DFT results

1. AuCu4Zn4 (space group I4/mmm), In substituting for Zn, 1 in 12: SevenNet-0 (machine-learned potential) substitution energy 0.47 eV
2. monoclinic TiSn4Se10 (space group C2/m, #12), freestanding sheet, 2-layer stack: rVV10 cleavage energy Ecl 0.41 J m⁻²
3. monoclinic Pd5AuIn6 (space group P2/m, #10): GGA-PBEsol ΔEf -0.46 eV/atom
4. Sr6Sb3O2, slab cut parallel to the (101) plane, film thickness ~15 Å, plane indexed on the ordered lattice, N replacing the outermost O atoms: r²SCAN work function 3.38 eV
5. Ta2Re4W (space group C2/m): GGA-PBEsol calculated band gap Eg 0.00 eV
6. tetragonal Hf3TaRu2 (space group P4/mmm, #123), V_{Hf}^0 (8-fold site), 24-atom supercell: GGA-PBEsol N(E) within ~0.4 eV of EF 0.760 states/eV per atom
7. cubic Nb11W5 (space group Pm-3m, #221): r2SCAN-L N(E) within ~0.4 eV of EF 1.033 states/eV per atom
8. orthorhombic MgCu2SiSe4 (space group Pmn21, #31), In_{Si}, 1 in every 4 substituted: PET-OMat-S (machine-learned potential) substitution energy -0.11 eV
9. TiRuCoGe (space group F-43m), (110) surface, 4.2 Å film: GGA-PBEsol magnetization M 0.00 μB/atom
10. GeSiCSn (space group I212121), neutral Si-on-C antisite, 32-atom cell, from the pure elements: r2SCAN+D3(BJ)-ATM defect formation energy 0.10 eV
11. Hf3C2Sb (space group P63/mmc), neutral Hf vacancy (3-fold site), 48-atom cell: GGA-PBEsol N(E) within ~0.4 eV of EF 0.324 states/eV per atom
12. monoclinic AlAsSe3 (space group C2/m, #12), V_{Se}^0 (next to 2 Al and 1 As), 30-atom supercell: vdW-DF-C09 calculated width of the largest electronic gap close to EF 0.860 eV, calculated ε(lowest unoccupied) − ε(highest occupied) 0.098 eV
13. monoclinic SrCuTaS4 (space group P21/m, #11), V_{S}^0 (site 2 of 3), 28-atom supercell: HSE calculated width of the largest electronic gap close to EF 2.441 eV, calculated ε(lowest unoccupied) − ε(highest occupied) 2.441 eV
14. 2H-BaNiO3 (space group P63/mmc), Br substituting for O, 8.33% Br: r2SCAN+rVV10 total spin magnetic moment of the cell 1 μ_B, maximum spin magnetic moment on a single atom 0.808 μ_B
15. orthorhombic InGaAsSb (space group Pmn21, #31), Ge_{Ga}, 1 in every 8 substituted: r²SCAN calculated ε(lowest unoccupied) − ε(highest occupied) 0.000 eV
16. orthorhombic Ba2SiO4, Sb_{Si}, 1 in every 4 substituted: DFT-LDA total spin magnetic moment of the cell 1 μ_B, maximum spin magnetic moment on a single atom 0.159 μ_B
17. tetragonal AgZnPS4 (space group I-4, #82), As_{P}, 1 in every 5 substituted: r²SCAN substitution energy 1.02 eV
18. orthorhombic Cu2GeS3 (space group Cmc21, #36), In_{Ge}, 1 in every 6 substituted: HSE (remark: doubtful: it includes the strain energy of another functional's geometry) substitution energy 0.10 eV
19. Au3Sb2 (space group Pbam), (010) surface, 8.4 Å film: r²SCAN surface energy per unit area 0.44 J m⁻²
20. ZrNiInSe3 (space group Cmcm), neutral Zr vacancy, 36-atom cell: r²SCAN N(E) within ~0.4 eV of EF 0.587 states/eV per atom
21. hexagonal Ca2Pd (space group P-62m, #189), (10-10) facet, film thickness 20.5 Å: r²SCAN work function 2.69 eV
22. CdTe (space group Pnma): HSE ΔEf -0.50 eV/atom [experimental value: CdTe (zincblende, F-43m): formation enthalpy -22.1 kcal/mol]
23. SbSeO (space group C2), sheet, 3 layers: GGA-PBEsol (remark: doubtful) harmonic mean of the directional hole effective masses 3.261 m₀
24. monoclinic BaCF (space group C2/m, #12), P_{C}, 1 in every 8 substituted: r²SCAN substitution energy 1.09 eV
25. Sc2RuSn, (110) film, about 9 Å thick (on the ordered crystal's own axes), with Fe for the outermost Ru: GGA-PBEsol mean nearest-neighbour (NN) spacing 2.734 Å, thickness t measured between outermost atomic centres 7.024 Å, nearest-neighbour separation between a substitutional atom and the host film 2.504 Å
26. rhombohedral BaCa2As2O8 (space group R-3, #148), V_{As}^0, 26-atom supercell: GGA-PBEsol total spin magnetic moment of the cell 1 μ_B
27. CoNiInSb (space group Pmma), neutral Co-on-Sb antisite, 32-atom cell: PBEsol+DMFT maximum PM-phase persistent d-shell moment 1.792 μ_B, largest instantaneous d-electron local moment 1.962 μ_B
28. tetragonal Rh2Ni2AsP (space group P4mm, #99), Co_{As}, 1 in every 4 substituted: GGA-PBEsol N(E) within ~0.4 eV of EF 0.571 states/eV per atom, spin polarization near EF -31.02 %, total spin magnetic moment of the cell 4.161 μ_B, maximum spin magnetic moment on a single atom 2.180 μ_B
29. hexagonal PbAt2 (space group P63mc, #186), freestanding sheet, 2-layer stack: r2SCAN+rVV10 CBM depth below vacuum 3.81 eV
30. Ti3Rh6FeCo2 (space group C2/m): BLYP (remark: not the ground state) magnetization M 0.22 μB/atom
31. huanzalaite (MgWO4), Sb_{W}, 1 in every 4 substituted: vdW-DF-cx (remark: doubtful: it includes the strain energy of another functional's geometry) substitution energy 6.44 eV
32. triclinic AgCu3In (space group P-1, #2), V_{Cu}^0 (site 1 of 4), 30-atom supercell: SG4 N(E) within ~0.4 eV of EF 0.310 states/eV per atom